Relaxed structures from a DFT study of randomly placed Cu atoms on Rh sites in Rh (Fm-3m); 12.0 per 100 lattice sites

They can include metastable forms, forms that only their symmetry keeps from distorting, and reference structures, such as a clean host or a free molecule. Many lattices were held, and may come from another functional. Learned potentials proposed many of the starting structures, and made any amorphous part.

A periodic cell (25 Cu and 183 Rh atoms), relaxed in PBEsol with the lattice free:
208
Lattice="3.7556 -9.397 9.3953 3.7529 -7.5192 -11.2749 13.149 5.6424 0.0025" pbc="T T T"
Rh 5.629 -7.513 -9.382
Cu 7.488 -5.619 -9.394
Rh 11.264 -5.63 -9.401
Rh 9.366 -3.762 -9.389
Rh 13.165 -3.745 -9.407
Rh 16.907 -3.749 -9.393
Rh 15.032 -1.871 -9.385
Cu 5.641 -9.387 -7.49
Rh 9.383 -9.387 -7.514
Rh 3.764 -7.519 -7.517
Rh 7.511 -7.498 -7.522
Rh 11.266 -7.499 -7.524
Rh 5.631 -5.653 -7.507
Rh 9.392 -5.631 -7.512
Rh 13.141 -5.633 -7.524
Rh 16.913 -5.636 -7.519
Rh 7.52 -3.762 -7.502
Rh 15.026 -3.754 -7.512
Cu 11.262 -3.748 -7.54
Rh 13.127 -1.89 -7.526
Rh 15.022 -0.007 -7.507
Cu 5.633 -11.254 -5.659
Rh 7.516 -9.41 -5.651
Rh 9.381 -11.287 -5.629
Rh 11.27 -9.396 -5.641
Cu 5.63 -7.523 -5.634
Rh 9.368 -7.528 -5.619
Rh 13.154 -7.511 -5.633
Rh 16.923 -7.509 -5.621
Rh 3.764 -5.626 -5.634
Rh 7.505 -5.643 -5.637
Rh 11.268 -5.644 -5.632
Rh 15.039 -5.637 -5.63
Cu 1.879 -3.761 -5.642
Rh 5.635 -3.758 -5.632
Rh 13.136 -3.759 -5.641
Rh 16.901 -3.752 -5.641
Rh 9.391 -3.747 -5.629
Rh 7.517 -1.865 -5.62
Rh 11.258 -1.868 -5.635
Rh 15.031 -1.869 -5.629
Rh 13.14 -0.001 -5.634
Rh 7.496 -11.269 -3.76
Rh 11.279 -11.285 -3.751
Rh 5.645 -9.4 -3.759
Rh 9.372 -9.404 -3.755
Rh 13.146 -9.401 -3.758
Rh 16.918 -9.409 -3.761
Rh 3.761 -7.523 -3.768
Rh 7.489 -7.525 -3.76
Rh 11.27 -7.514 -3.758
Rh 15.03 -7.516 -3.755
Rh 18.784 -7.519 -3.754
Cu 5.63 -5.635 -3.762
Rh 13.149 -5.633 -3.76
Rh 16.909 -5.627 -3.762
Rh 11.244 -3.753 -3.758
Rh 15.029 -3.757 -3.756
Rh 5.642 -1.887 -3.762
Rh 13.133 -1.872 -3.759
Rh 15.037 0.017 -3.767
Rh 13.16 1.901 -3.758
Rh 9.394 -13.165 -3.737
Rh 15.038 -11.282 -3.739
Rh 9.378 -5.631 -3.748
Rh 3.756 -3.762 -3.745
Rh 7.516 -3.758 -3.747
Rh 9.369 -1.867 -3.75
Rh 7.52 0.013 -3.734
Rh 11.249 0.008 -3.75
Rh 9.389 -15.044 -1.885
Rh 7.504 -13.169 -1.874
Rh 11.273 -13.172 -1.879
Cu 15.034 -13.134 -1.853
Rh 5.625 -11.278 -1.892
Rh 9.376 -11.278 -1.875
Rh 13.151 -11.283 -1.879
Rh 16.913 -11.273 -1.873
Cu 7.51 -9.401 -1.87
Rh 11.247 -9.395 -1.888
Rh 15.04 -9.391 -1.884
Cu 18.771 -9.399 -1.869
Rh 5.633 -7.52 -1.885
Rh 9.376 -7.51 -1.884
Rh 13.152 -7.521 -1.877
Rh 16.907 -7.522 -1.882
Rh 3.779 -5.645 -1.876
Rh 7.508 -5.632 -1.889
Rh 11.266 -5.635 -1.879
Cu 15.026 -5.638 -1.879
Rh 1.894 -3.774 -1.886
Cu 5.658 -3.755 -1.899
Rh 13.14 -3.756 -1.883
Cu 9.366 -3.723 -1.863
Rh 16.897 -3.747 -1.879
Rh 3.775 -1.874 -1.87
Cu 7.521 -1.89 -1.854
Rh 11.276 -1.881 -1.884
Rh 15.031 -1.865 -1.879
Rh 5.647 -0.002 -1.901
Cu 9.372 -0.043 -1.861
Rh 13.132 0.006 -1.883
Rh 11.257 1.882 -1.883
Rh 13.125 3.771 -1.874
Rh 7.526 -15.033 -0.005
Cu 9.414 -13.169 0.007
Rh 7.515 -11.295 -0.013
Rh 11.275 -11.278 0.001
Cu 15.022 -11.308 -0.01
Rh 5.627 -9.404 0
Rh 9.381 -9.411 0.013
Rh 13.143 -9.408 0.004
Rh 16.903 -9.399 0.013
Cu 3.76 -7.518 0.003
Rh 7.507 -7.523 -0.002
Rh 11.269 -7.518 -0.003
Rh 15.013 -7.531 0.006
Rh 18.783 -7.513 0.005
Rh 5.637 -5.647 -0.023
Rh 9.388 -5.632 -0.002
Rh 13.148 -5.636 -0.001
Rh 16.89 -5.64 -0.002
Rh 3.763 -3.765 -0.001
Rh 7.502 -3.759 0.002
Rh 11.271 -3.752 0.005
Rh 15.033 -3.75 -0.004
Rh 1.876 -1.875 0.003
Rh 5.648 -1.871 -0.004
Cu 9.368 -1.88 -0.042
Rh 13.139 -1.876 -0.003
Rh 3.771 0.007 -0.003
Rh 7.508 0.022 0
Rh 11.255 0.002 0.001
Rh 15.022 0.008 -0.001
Rh 5.644 1.9 0.015
Rh 9.396 1.883 -0.025
Rh 13.143 1.882 0
Cu 11.269 3.765 0.003
Rh 7.512 -13.162 1.881
Rh 5.64 -11.278 1.878
Rh 9.387 -11.285 1.879
Rh 13.156 -11.273 1.887
Rh 7.516 -9.402 1.884
Rh 11.274 -9.401 1.885
Rh 15.024 -9.408 1.876
Rh 5.632 -7.518 1.875
Rh 9.394 -7.525 1.891
Rh 13.145 -7.525 1.897
Rh 16.909 -7.52 1.883
Rh 3.76 -5.645 1.871
Rh 7.512 -5.641 1.873
Rh 11.259 -5.65 1.883
Rh 15.023 -5.64 1.877
Rh 13.139 -3.76 1.889
Rh 16.9 -3.755 1.882
Rh 1.881 -3.749 1.885
Rh 5.641 -3.75 1.865
Rh 9.387 -3.742 1.869
Rh 3.753 -1.871 1.879
Rh 7.516 -1.862 1.858
Rh 11.263 -1.878 1.876
Rh 15.028 -1.875 1.878
Rh 5.618 0.013 1.875
Rh 9.395 0.01 1.865
Rh 13.146 0.012 1.873
Rh 11.267 1.897 1.869
Rh 3.763 -3.764 3.746
Rh 7.522 -3.767 3.745
Rh 15.026 -3.757 3.749
Rh 7.498 -11.286 3.765
Rh 5.623 -9.412 3.75
Rh 9.386 -9.4 3.769
Cu 13.147 -9.396 3.767
Rh 3.755 -7.514 3.763
Rh 7.499 -7.51 3.761
Rh 11.271 -7.539 3.783
Rh 15.019 -7.511 3.767
Rh 5.642 -5.637 3.76
Rh 9.403 -5.637 3.754
Rh 13.138 -5.635 3.761
Rh 16.895 -5.638 3.771
Rh 11.266 -3.756 3.761
Rh 9.396 -1.869 3.757
Rh 13.151 -1.876 3.759
Rh 11.271 0.01 3.756
Rh 15.025 0.006 3.75
Rh 5.635 -11.276 5.643
Rh 7.505 -9.393 5.639
Rh 5.632 -7.52 5.64
Cu 9.403 -7.495 5.628
Rh 3.75 -5.644 5.64
Rh 7.524 -5.635 5.649
Cu 11.27 -5.63 5.65
Rh 15.009 -5.64 5.643
Rh 9.404 -3.763 5.639
Cu 13.135 -3.773 5.633
Cu 16.891 -3.76 5.638
Rh 11.286 -1.879 5.637
Rh 15.022 -1.868 5.642
Rh 13.125 -7.501 5.656
Rh 5.623 -9.404 7.511
Rh 3.749 -7.536 7.521
Rh 7.526 -7.526 7.514
Rh 11.269 -7.518 7.516
Rh 9.409 -5.648 7.527
Rh 13.149 -5.626 7.52
Rh 15.013 -3.754 7.526
Rh 16.893 -3.753 9.39

A periodic cell (25 Cu and 183 Rh atoms), relaxed in PBEsol with the lattice free:
208
Lattice="3.755 -7.5181 -11.2731 -11.2655 3.7528 -7.5114 7.5169 11.2782 -3.7558" pbc="T T T"
Cu -0.001 7.515 -22.509
Rh -1.879 3.759 -20.662
Rh 0.019 5.617 -20.658
Rh -5.635 -1.886 -18.789
Rh -3.759 -0.017 -18.776
Rh -1.871 1.86 -18.784
Rh -3.757 3.762 -18.784
Rh -0.004 3.761 -18.773
Rh -1.878 5.64 -18.786
Rh 1.893 5.637 -18.788
Rh 0.005 7.518 -18.798
Rh -5.632 -3.759 -16.897
Rh -7.521 -1.887 -16.907
Rh -3.745 -1.89 -16.914
Rh -5.643 -0.01 -16.9
Rh -1.851 0.007 -16.906
Cu 1.859 0.034 -16.881
Rh -3.74 1.864 -16.897
Cu 0.035 1.879 -16.876
Rh 3.748 1.878 -16.909
Rh -1.872 3.756 -16.908
Rh 1.894 3.773 -16.896
Rh 5.639 3.764 -16.909
Rh -3.769 5.643 -16.909
Rh 0.018 5.618 -16.896
Cu 3.77 5.639 -16.91
Rh -1.862 7.516 -16.917
Rh 1.895 7.505 -16.899
Rh 0.007 9.395 -16.899
Rh -3.738 -3.766 -15.034
Rh 0 -3.761 -15.035
Rh -5.631 -1.878 -15.026
Rh -1.858 -1.87 -15.035
Rh 1.884 -1.868 -15.021
Rh -7.526 -0.005 -15.029
Rh -3.748 -0.007 -15.029
Rh 0.022 -0.014 -15.004
Rh 3.74 -0.008 -15.03
Rh -5.632 1.875 -15.016
Rh -1.864 1.875 -15.035
Cu 1.848 1.881 -15.038
Rh 5.634 1.879 -15.031
Cu 0.02 3.716 -15.043
Rh 3.735 3.75 -15.032
Rh -3.751 3.754 -15.029
Rh 7.525 3.755 -15.026
Rh -1.867 5.632 -15.03
Rh 1.88 5.625 -15.013
Rh 5.616 5.626 -15.022
Rh -3.743 7.516 -15.022
Rh 0.013 7.503 -15.021
Rh 3.753 7.508 -15.016
Rh -1.889 9.395 -15.039
Rh 1.89 9.388 -15.025
Rh -0.009 -5.639 -13.153
Rh -1.88 -3.762 -13.16
Rh 1.87 -3.759 -13.159
Cu 3.756 -1.881 -13.151
Rh 1.886 0 -13.159
Rh 5.641 0.001 -13.153
Rh -7.508 1.879 -13.151
Rh 3.756 1.869 -13.168
Cu 9.415 3.752 -13.173
Rh -3.751 5.638 -13.155
Rh -3.758 9.401 -13.156
Rh -1.885 11.274 -13.157
Rh -3.738 -1.888 -13.146
Cu 0.007 -1.891 -13.141
Rh -5.634 -0.011 -13.144
Rh -1.855 -0.015 -13.137
Rh -3.731 1.873 -13.143
Rh 0.011 1.879 -13.13
Rh 7.512 1.901 -13.148
Rh -5.63 3.753 -13.141
Rh -1.862 3.755 -13.148
Rh 1.878 3.75 -13.143
Rh 5.623 3.756 -13.148
Rh 0.007 5.628 -13.148
Rh 3.755 5.633 -13.129
Rh 7.521 5.63 -13.149
Rh -5.634 7.524 -13.146
Rh -1.858 7.528 -13.142
Cu 1.89 7.524 -13.135
Rh 5.633 7.514 -13.141
Rh 0.016 9.397 -13.149
Rh 1.876 -5.637 -11.28
Rh -0.012 -3.771 -11.259
Rh 3.754 -3.762 -11.27
Rh -1.874 -1.893 -11.273
Rh 1.885 -1.878 -11.276
Rh 5.633 -1.883 -11.276
Rh -7.523 -0.005 -11.264
Rh -3.744 0.005 -11.27
Rh 0.019 -0.001 -11.275
Rh 3.746 0.005 -11.288
Rh -9.4 1.871 -11.276
Rh -5.622 1.867 -11.266
Rh -1.855 1.883 -11.258
Cu 1.864 1.879 -11.26
Rh 5.627 1.89 -11.269
Rh -7.52 3.753 -11.269
Rh -3.744 3.755 -11.256
Rh 0.006 3.754 -11.258
Rh 3.747 3.751 -11.276
Rh 7.52 3.784 -11.278
Rh -5.646 5.626 -11.279
Rh -1.848 5.626 -11.268
Rh 1.875 5.637 -11.282
Rh 9.368 5.644 -11.28
Cu 5.653 5.65 -11.271
Rh -3.742 7.506 -11.268
Rh 0.015 7.509 -11.271
Rh 3.772 7.51 -11.252
Cu 7.499 7.509 -11.272
Rh -5.634 9.406 -11.279
Rh -1.874 9.394 -11.272
Rh 1.893 9.405 -11.263
Rh -3.763 11.277 -11.288
Rh 0.009 11.274 -11.275
Rh -1.877 13.154 -11.273
Rh 1.866 -3.748 -9.395
Rh -3.747 -1.883 -9.39
Rh 0.001 -1.863 -9.404
Rh 3.744 -1.867 -9.394
Rh -5.628 -0.007 -9.391
Rh -1.874 -0.003 -9.393
Rh 1.881 0.014 -9.39
Rh 5.634 -0.002 -9.395
Rh -7.508 1.885 -9.384
Cu -3.738 1.873 -9.384
Cu 0.003 1.89 -9.384
Rh 3.736 1.869 -9.399
Rh -9.399 3.762 -9.39
Rh -5.628 3.751 -9.386
Rh -1.886 3.751 -9.369
Rh 1.871 3.766 -9.41
Rh 5.627 3.771 -9.404
Rh -7.525 5.619 -9.391
Rh -3.737 5.632 -9.391
Cu 0.015 5.626 -9.372
Rh 3.741 5.64 -9.41
Rh 7.507 5.653 -9.386
Rh -5.625 7.513 -9.4
Rh -1.852 7.521 -9.387
Cu 1.852 7.488 -9.39
Rh 5.632 7.507 -9.388
Rh -7.507 9.382 -9.391
Rh -3.746 9.4 -9.38
Rh 0.008 9.391 -9.387
Rh 3.756 9.393 -9.375
Rh -1.872 11.273 -9.396
Rh 1.888 11.268 -9.391
Rh 0.019 13.167 -9.399
Cu 0.008 3.753 -7.551
Rh -1.876 -1.88 -7.5
Rh 1.877 -1.87 -7.5
Rh -3.741 -0.001 -7.517
Rh -0.003 0.005 -7.496
Cu 3.76 0.002 -7.512
Rh -5.627 1.879 -7.515
Rh -1.868 1.888 -7.5
Rh 1.879 1.884 -7.527
Rh 5.626 1.881 -7.509
Cu -7.515 3.759 -7.513
Rh -3.749 3.757 -7.516
Rh 3.749 3.754 -7.529
Rh -5.625 5.644 -7.522
Rh -1.851 5.637 -7.504
Rh 1.876 5.626 -7.505
Rh 5.631 5.637 -7.523
Rh -3.731 7.511 -7.516
Rh -0.01 7.508 -7.498
Rh 3.757 7.521 -7.536
Cu 7.48 7.548 -7.504
Rh -1.884 9.394 -7.491
Rh 1.88 9.393 -7.518
Cu 5.653 9.363 -7.495
Rh 0 11.273 -7.499
Rh 3.777 11.273 -7.518
Rh 1.886 7.508 -5.65
Cu 5.64 7.543 -5.678
Rh 1.871 -3.758 -5.642
Rh -0.008 -1.884 -5.642
Rh -1.888 -0.016 -5.619
Rh 1.884 0.005 -5.639
Cu -3.745 1.877 -5.643
Rh -0.006 1.887 -5.64
Rh 3.734 1.883 -5.639
Rh -5.623 3.752 -5.644
Rh -1.87 3.766 -5.637
Rh 1.865 3.754 -5.634
Rh -3.749 5.638 -5.638
Rh -0.008 5.627 -5.648
Rh 3.76 5.634 -5.63
Rh 3.75 9.404 -5.637
Rh 7.521 9.418 -5.622
Rh 5.651 11.255 -5.631
Rh 0.003 -0.016 -3.759
Rh -5.62 1.863 -3.774
Rh -1.877 1.873 -3.759
Cu 1.864 1.876 -3.764
Rh 3.746 3.752 -3.754
Rh 3.767 7.53 -3.77
Rh 5.652 9.395 -3.764
Rh 0.005 3.757 -3.747
Rh 1.888 5.642 -3.75
Rh -0.004 1.868 -1.873
Rh 1.87 3.747 -1.883

A periodic cell (25 Cu and 183 Rh atoms), relaxed in PBEsol with the lattice free:
208
Lattice="0.0051 7.5182 11.27 -0.0009 -11.2763 7.5126 15.0349 0.004 0.0042" pbc="T T T"
Rh 3.76 -1.871 1.879
Cu 7.538 -1.895 1.883
Cu 11.259 -1.893 1.883
Rh 15.029 -1.881 1.89
Rh 1.863 0.017 1.869
Rh 5.654 0.019 1.879
Rh 9.4 0.004 1.883
Rh 13.153 0.02 1.876
Rh 13.156 -1.89 3.749
Cu 13.185 -5.624 3.784
Rh 3.752 -3.778 3.756
Rh 7.518 -3.768 3.768
Rh 11.284 -3.767 3.753
Cu 15.019 -3.773 3.797
Rh 1.875 -1.881 3.765
Rh 5.637 -1.881 3.758
Rh 9.394 -1.89 3.772
Rh 3.751 -0.004 3.767
Rh 7.519 -0.015 3.756
Rh 11.295 -0.012 3.754
Rh 15.033 -0.004 3.757
Rh 1.885 1.899 3.767
Rh 5.617 1.878 3.754
Rh 9.408 1.872 3.767
Rh 13.171 1.885 3.766
Rh 1.879 -7.521 5.644
Rh 5.611 -7.516 5.641
Rh 9.402 -7.494 5.646
Rh 13.175 -7.509 5.642
Rh 3.743 -5.643 5.635
Cu 15.019 -5.63 5.643
Rh 1.875 -3.772 5.621
Rh 5.638 -3.764 5.633
Rh 9.401 -3.762 5.627
Rh 13.157 -3.749 5.626
Rh 7.527 -1.89 5.642
Rh 11.285 -1.878 5.632
Cu 15.031 -1.902 5.614
Rh 5.634 -0.003 5.639
Rh 9.408 -0.008 5.638
Rh 13.168 -0.01 5.64
Rh 0.002 1.869 5.645
Rh 3.751 1.88 5.634
Rh 7.52 1.872 5.625
Rh 11.29 1.875 5.636
Rh 9.41 3.751 5.627
Rh 13.175 3.764 5.644
Rh 7.506 -5.632 5.659
Rh 11.298 -5.636 5.65
Rh 3.751 -1.878 5.65
Rh 1.859 0.003 5.652
Rh 11.281 -11.269 7.513
Rh 1.873 -9.39 7.511
Rh 5.627 -9.384 7.521
Rh 9.397 -9.385 7.508
Rh 13.167 -9.368 7.515
Cu 0.029 -7.491 7.512
Rh 3.735 -7.52 7.509
Rh 7.512 -7.504 7.506
Rh 11.289 -7.504 7.507
Rh 1.883 -5.61 7.52
Rh 5.628 -5.642 7.523
Rh 9.406 -5.62 7.532
Rh 13.159 -5.633 7.519
Rh 3.765 -3.766 7.502
Cu 7.52 -3.774 7.528
Rh 15.025 -3.761 7.503
Rh 11.283 -3.746 7.524
Rh 1.878 -1.888 7.498
Rh 5.641 -1.882 7.513
Rh 9.401 -1.87 7.53
Rh 13.161 -1.866 7.506
Rh 0.007 -0.013 7.503
Rh 3.75 0.007 7.522
Rh 7.512 0.012 7.527
Cu 11.284 0.007 7.519
Cu 1.878 1.9 7.526
Rh 5.63 1.886 7.517
Rh 9.407 1.871 7.519
Rh 13.173 1.866 7.527
Cu 3.746 3.745 7.517
Rh 0.009 3.765 7.513
Rh 7.508 3.752 7.501
Rh 11.284 3.755 7.498
Rh 0.002 -9.392 9.382
Rh 3.751 -9.403 9.386
Rh 7.522 -9.401 9.408
Rh 11.277 -9.381 9.403
Cu 1.868 -7.506 9.39
Cu 5.653 -7.508 9.392
Rh 9.376 -7.52 9.397
Rh 13.183 -7.508 9.392
Rh 0.004 -5.622 9.376
Rh 3.767 -5.636 9.401
Cu 7.507 -5.629 9.375
Cu 11.279 -5.641 9.393
Rh 1.887 -3.766 9.406
Rh 5.63 -3.764 9.384
Rh 13.155 -3.75 9.402
Rh 9.406 -3.747 9.397
Rh 0.009 -1.883 9.383
Cu 3.757 -1.89 9.382
Rh 7.525 -1.906 9.387
Rh 11.286 -1.868 9.393
Rh 1.88 -0.016 9.38
Rh 5.637 -0.01 9.395
Rh 9.404 -0.003 9.406
Rh 13.156 -0.007 9.397
Cu 0.025 1.871 9.365
Rh 3.744 1.874 9.397
Rh 7.517 1.892 9.409
Rh 11.291 1.881 9.401
Rh 1.877 3.759 9.4
Rh 5.628 3.763 9.403
Rh 9.402 3.761 9.401
Rh 13.165 3.761 9.401
Rh 0.003 5.634 9.401
Rh 3.76 5.634 9.394
Rh 7.517 5.637 9.405
Rh 11.288 5.637 9.39
Rh 3.769 -7.51 11.27
Rh 7.522 -7.508 11.28
Rh 11.286 -7.5 11.266
Rh 15.032 -7.502 11.268
Cu 1.88 -5.657 11.251
Rh 5.635 -5.646 11.262
Rh 9.398 -5.626 11.267
Rh 13.167 -5.624 11.269
Rh 0.002 -3.756 11.283
Rh 3.756 -3.758 11.275
Rh 7.53 -3.76 11.258
Rh 11.279 -3.752 11.259
Rh 1.883 -1.859 11.267
Rh 5.641 -1.887 11.26
Cu 9.407 -1.871 11.271
Cu 13.159 -1.869 11.273
Rh 3.753 -0.008 11.266
Rh 7.514 -0.008 11.269
Rh 11.285 0.001 11.278
Rh 15.031 0.005 11.264
Rh 1.861 1.859 11.262
Rh 5.627 1.877 11.277
Rh 9.407 1.876 11.283
Rh 13.163 1.873 11.277
Rh 3.754 3.748 11.267
Rh 15.024 3.75 11.284
Rh 7.527 3.763 11.274
Rh 11.285 3.769 11.281
Rh 1.881 5.633 11.276
Rh 9.408 5.645 11.27
Rh 13.153 5.641 11.291
Rh 5.635 5.653 11.29
Rh 1.893 -7.508 13.137
Rh 5.62 -7.517 13.142
Rh 0.014 -5.631 13.144
Rh 3.753 -5.636 13.148
Rh 7.519 -5.627 13.134
Rh 11.28 -5.615 13.14
Rh 5.638 -3.76 13.143
Rh 1.883 -3.746 13.14
Rh 9.412 -3.744 13.142
Rh 13.148 -3.735 13.141
Rh 3.766 -1.871 13.139
Rh 7.524 -1.874 13.139
Rh 15.03 -1.849 13.136
Rh 5.638 0.005 13.15
Rh 3.748 1.881 13.148
Rh 7.513 1.887 13.14
Cu 9.394 3.794 13.147
Rh 11.284 -1.887 13.152
Cu 1.895 0.002 13.16
Rh 9.414 0.007 13.154
Rh 13.154 0.015 13.159
Rh 0.01 1.874 13.163
Rh 11.286 1.901 13.16
Rh 1.876 3.761 13.164
Rh 5.651 3.761 13.152
Rh 13.16 3.752 13.17
Rh 1.883 -5.656 15.034
Rh 5.653 -5.638 15.026
Rh 9.395 -5.63 15.018
Rh 13.162 -5.626 15.019
Rh 3.751 -3.752 15.023
Cu 11.29 -3.752 15.035
Rh 0.006 -3.75 15.02
Rh 7.527 -3.743 15.035
Rh 1.878 -1.876 15.021
Rh 5.635 -1.875 15.017
Rh 9.4 -1.882 15.022
Rh 13.179 -1.865 15.02
Rh 0.024 0.018 15.034
Cu 3.733 0.007 15.007
Rh 7.512 -0.004 15.041
Rh 11.282 -0.006 15.037
Rh 1.851 1.873 15.022
Rh 5.649 1.866 15.03
Rh 9.409 1.879 15.011
Cu 1.878 -3.758 16.903
Rh 5.622 -3.754 16.906
Rh 9.417 -3.764 16.908
Rh 13.169 -3.752 16.914
Rh 0.005 -1.866 16.914
Rh 3.748 -1.874 16.89
Rh 7.526 -1.876 16.914
Rh 11.293 -1.878 16.909
Rh 7.526 -3.754 18.782
Rh 15.037 -3.751 18.781
Rh 3.755 -3.745 18.773
